PBEsol gives a neutral Zn-on-Sn antisite (Zn$_{Sn}$) (site 2 of 2) in monoclinic Cd$_3$ZnSn$_2$O$_8$ (space group Pm, monoclinic) (calculated in a cell of 28 atoms) a total spin moment per cell of 2 μB and a highest spin moment of any atom of 0.295 μB. optB88-vdW gives F at the O position in Ba2LaRuO6 (space group R-3, No. 148) (1-in-18 replacement) (remark: not the ground state) a total spin moment per cell of 8 μB and a highest spin moment of any atom of 1.780 μB. r2SCAN gives a neutral Mg vacancy (V$_{Mg}$) (site 3 of 3) in rhombohedral Mg$_3$InAlO$_6$ (space group R3m, rhombohedral) (calculated in a cell of 33 atoms) a total spin moment per cell of 2 μB and a highest spin moment of any atom of 0.466 μB. HSE06 predicts that a Mn-on-Li substitution (Mn$_{Li}$) in rhombohedral Li$_2$OsCl$_6$ (space group R$\bar{3}$, rhombohedral) (substitution level 1/8) has a total spin moment per cell of 12 μB and a highest spin moment of any atom of 4.567 μB. PBEsol predicts that a neutral In vacancy in MgIn2Se4 (space group P-42m) (28-atom cell) has a total spin moment per cell of 0.926 μB and a highest spin moment of any atom of 0.116 μB. CAM-B3LYP predicts that a neutral Sr vacancy (Vac$_{Sr}$) (23-fold site) in trigonal Sr$_3$VSi$_2$O$_8$ (space group P$\bar{3}$m1, trigonal) (calculated in a cell of 42 atoms) has a total spin moment per cell of 7 μB. PBEsol gives a K-on-Sr substitution (K$_{Sr}$) in orthorhombic SrCa$_2$WN$_4$ (space group Pmn2$_1$, orthorhombic) (substitution level 1/4) a total spin moment per cell of 0.992 μB and a highest spin moment of any atom of 0.110 μB. PBEsol gives Se substituting for I (site 1 of 4) in NaCa2TlI6 (space group Amm2) (1 in 18) (remark: doubtful: the moment doesn't fit the electron count, so bands are partly filled on this k-mesh) a total spin moment per cell of 0.751 μB and a highest spin moment of any atom of 0.206 μB. PBEsol gives a Ti-on-vanadium substitution (Ti$_{V}$) (site 1 of 2) in rhombohedral MgV$_2$ZrO$_6$ (space group R3, rhombohedral) (substitution level 1/8) a total spin moment per cell of 15 μB and a highest spin moment of any atom of 1.647 μB. AM05 predicts that a neutral vacancy on the Sb sublattice in double perovskite Cs2NaSbCl6 (cell size N_atoms = 40) has a total spin moment per cell of 0.983 μB and a highest spin moment of any atom of 0.193 μB. rVV10 gives As substituting for Te (site 4 of 4) in TaV3Te8 (space group P-6m2) (1 in 24) (remark: doubtful) a total spin moment per cell of 7.87 μB. PBEsol predicts that a Fe-on-Ru substitution (Fe$_{Ru}$) in cubic La$_5$Ru$_3$Al$_2$ (space group I2$_1$3, cubic) (substitution level 1/12) (remark: doubtful: the moment doesn't fit the electron count, so bands are partly filled on this k-mesh) has a total spin moment per cell of 0.744 μB and a highest spin moment of any atom of 0.038 μB. PBEsol predicts that a Br-on-O substitution (Br$_{O}$) (next to 4 La) in pyrochlore-type La$_2$Zr$_2$O$_7$ (substitution level 1/28) has a total spin moment per cell of 1 μB and a highest spin moment of any atom of 0.094 μB. PBEsol predicts that Nb substituting for Ca in CaGe2O5 (space group P-1) (16.7% Nb) (remark: doubtful: the moment doesn't fit the electron count, so bands are partly filled on this k-mesh) has a total spin moment per cell of 1.975 μB and a highest spin moment of any atom of 1.066 μB. r²SCAN+rVV10 gives P substituting for O (2-fold site) in KN2O2SF5 (space group P21/m) (1 in 8) a total spin moment per cell of 1 μB and a highest spin moment of any atom of 0.261 μB. r²SCAN+D3(BJ)-ATM predicts that the neutral Cl self-interstitial (Cl$_{i}$) in monoclinic CsClF$_2$ (space group C2/m, monoclinic) (calculated in a cell of 32 atoms) has a total spin moment per cell of 1 μB and a highest spin moment of any atom of 0.540 μB.